DFT results

VRh2Ga in P4/mmm by PET-OMat-S (machine-learned potential) -> bulk modulus B 197 GPa
Mn8P2Sb5As in Cm by MACE-MPA-0 (machine-learned potential) (remark: doubtful) -> bulk modulus B 63 GPa
Cs2CdGeSO3 in P1 by MACE-MPA-0 (machine-learned potential) -> bulk modulus B 34 GPa
Hf7TiTa4Fe4 in C2/m by MACE-MPA-0 (machine-learned potential) -> bulk modulus B 143 GPa
MoVSe4 in Pmma by r2SCAN+D3(BJ) -> bulk modulus B 48 GPa
Hf2SnS6 in P-31m by PET-OMat-S+D3(BJ) (machine-learned potential) -> bulk modulus B 41 GPa
MnFe5Ni4 in P4mm by MEAM (force field) -> bulk modulus B 173 GPa
NiPdTl12 in I4/mmm by MACE-MPA-0 (machine-learned potential) -> bulk modulus B 29 GPa
AuAgBiSe3 in P2_1/m by DFT (PBEsol) -> bulk modulus B 37 GPa
VRh8 in I4/mmm by DFT (PBEsol) -> bulk modulus B 289 GPa
BaPt2Cu3 in P6/mmm by PET-OMAD-S (machine-learned potential) -> bulk modulus B 108 GPa
ScFeIrRh in F-43m by PET-OMat-S (machine-learned potential) -> bulk modulus B 173 GPa
Ti2MoAl8Ni in P3m1 by EAM (force field) -> bulk modulus B 73 GPa
Sb4As2Se3 in C2/m by SevenNet-l3i5 (machine-learned potential) (remark: doubtful: it relaxed to a cell whose proportions differ from the given one's by over 8%) -> bulk modulus B 18 GPa
Rh3Ga2Al2 in R-3m by DFT (PBEsol) -> bulk modulus B 171 GPa
RuIr2NiAl4 in P4mm by DFT (PBEsol) -> bulk modulus B 220 GPa